Q: What does mBEEF give for oxygen replacing fluorine (OF) in cubic rubidium hexafluorotitanate (1 out of 24)?
A: The total magnetic moment per cell is 1 μB and the largest on-site spin moment is 0.784 μB.

Q: What does r2SCAN meta-GGA give for K substituting for Ta in M-type GdTaO4 [C2/c] (1 in 8)?
A: The total magnetic moment per cell is 52 μB and the largest on-site spin moment is 6.933 μB.

Task: estimate the DFT-LDA result for mercury replacing gallium (HgGa) in Ga1 Mg2 N4 P1 [Pmn21, no. 31] (1 out of 4) (remark: doubtful: the moment doesn't fit the electron count, so bands are partly filled on this k-mesh).
Answer: total magnetic moment per cell 0.867 μB and largest on-site spin moment 0.177 μB

Q: What does r2SCAN meta-GGA give for the neutral nitrogen vacancy (VN) (site 1 of 5) in Al3 In3 N5 P1 [Cm, no. 8] (supercell of 36 atoms) (remark: doubtful: the moment doesn't fit the electron count, so bands are partly filled on this k-mesh)?
A: The total magnetic moment per cell is 0.578 μB and the largest on-site spin moment is 0.037 μB.

Task: estimate the HSE06 hybrid DFT result for zinc replacing gallium (ZnGa) (site 2 of 2) in Al3 Ga2 N8 Sc3 [P3m1, no. 156] (1 out of 6) (remark: doubtful: the k-mesh, or the interpolation on it, may be too coarse).
Answer: total magnetic moment per cell 1 μB

Task: estimate the DFT (PBEsol) result for germanium replacing aluminum (GeAl) (site 1 of 5) in Al5 N6 Sc1 [P3m1, no. 156] (1 out of 20) (remark: doubtful: the moment doesn't fit the electron count, so bands are partly filled on this k-mesh).
Answer: total magnetic moment per cell 0.875 μB and largest on-site spin moment 0.080 μB

Task: estimate the SCAN+rVV10 result for zirconium replacing vanadium (Zr_V) in HfV2O7 (hafnium pyrovanadate) [Pa-3, no. 205] (1 out of 8).
Answer: total magnetic moment per cell 1 μB and largest on-site spin moment 0.113 μB

Task: estimate the DFT-LDA result for the neutral gallium vacancy (VGa) (site 1 of 3) in a sheet of ordered In0.25Ga0.75Se (supercell of 32 atoms) (remark: doubtful).
Answer: total magnetic moment per cell 0.003 μB and largest on-site spin moment 0.000 μB